DFT results

* hydroxyl-covered monoclinic HfO2(001) with a bridging OH density of 7.6 × 10¹⁴ cm⁻², surface Hf atom (bonded to 6 O, and to N of the adsorbate; 0.9 Å below the adsorbate-free surface's top heavy atom) beside the adsorbed product of the step O-H* + Hf(NMe2)4 → O-Hf(NMe2)3* + HNMe2, adsorbed at an areal density of 0.95/nm²: HSE06 ΔSCF on r2SCAN+rVV10 geometries (remark: its lab check passed, but had no case like this; its calibration, in a metal, may not carry over; the product may have lower forms; less sure for a transition metal in a compound) core-level Hf 4f7/2 binding energy (from the vacuum level of the adsorbate-free surface, calibrated to one measured line) 21.36 eV
* silicon (100) surface in the 2×1 reconstruction with one hydrogen atom bonded to each dimer atom, Hf atom (in Cl3Hf; bonded to 3 Cl, and to Si of the surface) of the adsorbed product of the step Si-H* + HfCl4 → Si-HfCl3* + HCl, adsorbed at an areal density of 0.85/nm²: PBEsol ΔSCF on r2SCAN+rVV10 geometries (remark: its lab check passed, but had no case like this; its calibration, in a metal, may not carry over; the product may have lower forms; less sure, as electrons probably drifted into a level that the hole pulls down; less sure for a transition metal in a compound) core-level Hf 4f7/2 binding energy (from the vacuum level of the adsorbate-free surface, calibrated to one measured line) 21.30 eV
* α-cristobalite SiO2(101) slab with single (Q3) silanols at a coverage of 4.9 nm⁻², Hf atom (in Cl2HHfS; bonded to 2 Cl and S, and to 2 O of the surface) of the adsorbed product of the step O-HfCl3* + H2S → O-HfCl2(SH)* + HCl (earlier: HfCl4 binds at O-H and loses Cl as HCl), adsorbed at an areal density of 0.61/nm²: PBEsol ΔSCF on r2SCAN+rVV10 geometries (remark: its lab check passed, but had no case like this; its calibration, in a metal, may not carry over; the product may have lower forms; less sure for a transition metal in a compound) core-level Hf 4f7/2 binding energy (from the vacuum level of the adsorbate-free surface, calibrated to one measured line) 22.59 eV
* a-Si3N4 with 4.3 NH2/nm² and 4.3 NH/nm², Hf atom (in Cl3Hf; bonded to 3 Cl, and to 3 N of the surface) of the adsorbed product of the step N-H* + HfCl4 → N-HfCl3* + HCl, adsorbed at an areal density of 0.86/nm²: PBEsol ΔSCF on r2SCAN+rVV10 geometries (remark: its lab check passed, but had no case like this; one small patch, and a learned potential made the glass; the surface is metastable, as it has a lower form; its calibration, in a metal, may not carry over; the product may have lower forms; less sure, as electrons probably drifted into a level that the hole pulls down; less sure for a transition metal in a compound) core-level Hf 4f7/2 binding energy (from the vacuum level of the adsorbate-free surface, calibrated to one measured line) 20.42 eV